* W diffusion along the coincidence interface of Mo(001) with TiN(001), matched at 8:9 surface cells, rotated by 45°, TiN strained by -0.7% and -0.7%: r2SCAN meta-GGA (remark: this method missed its lab check; an idealized interface) activation energy for migration of the W–vacancy pair on Mo sites along [010] 2.02 eV, activation energy for migration of the W–vacancy pair on Mo sites along [-100] 2.02 eV, Em of the W interstitial/interstitialcy along [010] 1.90 eV, Em of the W interstitial/interstitialcy along [-100] 1.90 eV